We ran HSEsol on the point defect Cr_In in chalcopyrite CuInS2 (on 1 of 8 sublattice sites) and found that its calculated maximum bandgap in the neighbourhood of the Fermi energy is 0.462 eV, its calculated gap between the highest occupied and lowest unoccupied levels is 0.000 eV, its total magnetic moment per cell is 3 Bohr magnetons and its highest spin magnetic moment among all atomic sites is 3.199 Bohr magnetons. As measured, undoped CuInS2 (chalcopyrite, I-42d) has a band gap of 1.53 eV (300 K). We ran DFT-HSE06 on the point defect Sb_Te (site 2 of 3) in Zn3SeTe2 (Pmm2) (on 1 of 8 sublattice sites) and found that its calculated maximum bandgap in the neighbourhood of the Fermi energy is 1.214 eV and its calculated gap between the highest occupied and lowest unoccupied levels is 0.000 eV. We ran PBE0 on BaNi2Sn2O7 (I4/mmm) (remark: not the ground state) and found that its calculated maximum bandgap in the neighbourhood of the Fermi energy is 3.154 eV, its calculated gap between the highest occupied and lowest unoccupied levels is 3.154 eV and its highest spin magnetic moment among all atomic sites is 1.755 Bohr magnetons. We ran DFT-HSE06 on Ba2ScBiO6 (Fm-3m) and found that its calculated maximum bandgap in the neighbourhood of the Fermi energy is 3.659 eV and its calculated gap between the highest occupied and lowest unoccupied levels is 3.659 eV.